Simulation summary

Compound & Space group & Theory & Volume [Å³/atom] \\
\hline
AlAs$_{2}$B$_{3}$N$_{2}$ & Pm, monoclinic & PET-MAD-S 1.6 (machine-learned potential) & 11 \\